{"compound": "Ge₂Bi₂Se₅", "space_group": "P-3m1", "system": "two-dimensional (2D) nanosheet, 2-layer slab", "method": "rev-vdW-DF2", "calculated band-gap energy [eV]": 0.42}
{"compound": "Al₂Cs₂P₂S", "space_group": "C2/m", "system": "(010) face, d_slab = 7.9 Å", "method": "LDA", "calculated band-gap energy [eV]": 1.50}
{"compound": "Al₃CuNi₂", "space_group": "P4/mmm", "method": "HSE03", "calculated band-gap energy [eV]": 0.00}
{"compound": "RbBr", "space_group": "R3m", "measured": "RbBr (Fm-3m): band gap 7.7 eV (single crystal)", "method": "evGW@r²SCAN", "calculated band-gap energy [eV]": 7.34}
{"compound": "Cu₈Ni", "space_group": "I4/mmm", "system": "(001) face, d_slab = 7.1 Å", "method": "HSE06", "calculated band-gap energy [eV]": 0.00}
{"compound": "Rb2Te5", "space_group": "C2/m", "system": "(001) surface, 15.3 Å film", "method": "HSE06", "calculated band-gap energy [eV]": 0.92}
{"compound": "TiSi₂C₃", "space_group": "Imm2", "method": "HSE06", "calculated band-gap energy [eV]": 1.84}
{"compound": "GaRu₂V", "space_group": "Fm-3m", "system": "(110) face, d_slab = 4.2 Å", "method": "HSE06", "calculated band-gap energy [eV]": 0.00}
{"compound": "ordered Sr₀.₅Ca₁.₅Ge", "space_group": "Pmc2₁", "system": "(110) face, d_slab = 4.3 Å", "method": "HSEsol+SOC", "calculated band-gap energy [eV]": 0.00}
{"compound": "ZrCu₂S₃", "space_group": "C2/m", "system": "(001) face, d_slab = 6.4 Å", "method": "r²SCAN", "calculated band-gap energy [eV]": 0.62}
{"compound": "Ni₃Ba", "space_group": "R-3m", "system": "(11-20) face, d_slab = 4.1 Å", "method": "PBEsol+DMFT", "calculated band-gap energy [eV]": 0.00}
{"compound": "AlCo₃Mn₂", "space_group": "Cmmm", "system": "(100) face, d_slab = 7.9 Å", "method": "LDA", "calculated band-gap energy [eV]": 0.00}
{"compound": "ordered InP₀.₈Sb₀.₂", "space_group": "Cm", "method": "HSE06", "calculated band-gap energy [eV]": 0.72}
{"compound": "GaRhO₄", "space_group": "I4₁md", "system": "(110) face, d_slab = 11.2 Å", "method": "LDA", "calculated band-gap energy [eV]": 0.00}
{"compound": "W₅As₄", "space_group": "I4/m", "method": "HISS", "calculated band-gap energy [eV]": 0.00}
{"compound": "MoWO6", "space_group": "P-1", "method": "rev-vdW-DF2", "calculated band-gap energy [eV]": 1.35}
{"compound": "ordered Cd₀.₈Zn₀.₂S₀.₂Te₀.₈", "space_group": "R3m", "system": "(11-20) face, d_slab = 4.4 Å", "method": "r²SCAN", "calculated band-gap energy [eV]": 2.44}
{"compound": "Pd₂ThGe₂", "space_group": "I4/mmm", "system": "(100) face, d_slab = 8.5 Å", "method": "GGA-PBEsol", "calculated band-gap energy [eV]": 0.00}
{"compound": "Fe₂BaSe₄", "space_group": "I4/m", "system": "(100) face, d_slab = 11.5 Å", "method": "PBEsol+DMFT", "calculated band-gap energy [eV]": 0.00}
{"compound": "NiFe₃Mn", "space_group": "I4mm", "system": "(110) face, d_slab = 7.9 Å", "method": "GGA-PBEsol", "calculated band-gap energy [eV]": 0.00}
{"compound": "PbSr₄S₅", "space_group": "I4/mmm", "system": "(100) face, d_slab = 8.4 Å", "method": "HSE06", "calculated band-gap energy [eV]": 2.61}
{"compound": "PdWNb₆", "space_group": "I4/mmm", "system": "(100) face, d_slab = 9.2 Å", "method": "HSE12", "calculated band-gap energy [eV]": 0.00}
{"compound": "RhIrGe₄", "space_group": "I4₁/amd", "method": "HSE06", "calculated band-gap energy [eV]": 0.00}
{"compound": "PdSrF₆", "space_group": "R-3m", "system": "(11-20) face, d_slab = 14.5 Å", "method": "r²SCAN+rVV10", "calculated band-gap energy [eV]": 2.25}